Simulation summary

Mo₃InLiO₈ [No. 156] was studied in DFT (r2SCAN), where its energy above hull (E_hull) equals 0.0 meV per atom, its cohesive energy (E_coh) equals 5.48 eV per atom and its crystal density equals 6.24 g/cm³.